Calculated properties

At the r²SCAN+D3(BJ)+SOC level, a neutral missing ruthenium atom (next to 8 Al) in TiRu3Al2 [#123] (24-site supercell) (remark: doubtful) shows a density of states within about 0.4 eV of the Fermi level of 0.540 states/eV per atom.
At the HSE06 hybrid DFT level, neutral interstitial bismuth in Y6CuBi2 [#157] (27-site supercell) shows a density of states within about 0.4 eV of the Fermi level of 0.654 states/eV per atom, a spin polarisation near the Fermi level of -14.39 %, a net spin moment of the cell of 11.03 μB and a largest spin moment on one atom of 0.418 μB.
According to MS0, ZrTa2AlC2 [#194] has a density of states within about 0.4 eV of the Fermi level of 0.279 states/eV per atom.
At the r²SCAN+SOC level, a silicon dopant on an aluminum site (6-fold site) in Cu2Al3 [#164] (1 out of 18) shows a density of states within about 0.4 eV of the Fermi level of 0.242 states/eV per atom.
At the SOGGA level, a neutral titanium-on-copper antisite defect in Ti3Cu [#223] (32-site supercell) shows a density of states within about 0.4 eV of the Fermi level of 1.364 states/eV per atom.
At the r2SCAN meta-GGA level, RhAl2 [#139] shows a density of states within about 0.4 eV of the Fermi level of 0.306 states/eV per atom.
At the HSEsol level, SrAuSbSe3 [#11] shows a density of states within about 0.4 eV of the Fermi level of 0.068 states/eV per atom.
At the MS-PBEl level, ordered CaAl0.5Ga3.5 [#21] shows a density of states within about 0.4 eV of the Fermi level of 0.251 states/eV per atom.
According to HSE06 hybrid DFT, a nitrogen dopant on a sulfur site (site 2 of 2) in La8As3PS4 [#166] (1 out of 8) has a density of states within about 0.4 eV of the Fermi level of 0.290 states/eV per atom.
At the DFT (PBEsol) level, a gold dopant on a ruthenium site (8-fold site) in NbRu2RhAl2 [#99] (1 out of 8) shows a density of states within about 0.4 eV of the Fermi level of 0.489 states/eV per atom.
According to MS-B86bl, a lead dopant on a silicon site (site 1 of 2) in Pt2Si [#157] (1 out of 9) has a density of states within about 0.4 eV of the Fermi level of 0.193 states/eV per atom.
At the OFR2 level, Ir2PtNiAl4 [P4mm] shows a density of states within about 0.4 eV of the Fermi level of 0.292 states/eV per atom.
At the r2SCAN meta-GGA level, a scandium dopant on a hafnium site in HfTe2 [#186] (1 out of 8) shows a density of states within about 0.4 eV of the Fermi level of 0.192 states/eV per atom.
According to DFT (PBEsol), a neutral missing silicon atom (9-fold site) in MgRh6Si4 [#187] (33-site supercell) has a density of states within about 0.4 eV of the Fermi level of 0.539 states/eV per atom.
At the HSE06 hybrid DFT level, a selenium dopant on a sulfur site in Pd3S4 [#227] (1 out of 32) shows a density of states within about 0.4 eV of the Fermi level of 0.221 states/eV per atom.
At the DFT (PBEsol) level, a neutral tantalum-on-molybdenum antisite defect in a sheet of TaMoSe4 (36-site supercell) shows a density of states within about 0.4 eV of the Fermi level of 0.524 states/eV per atom.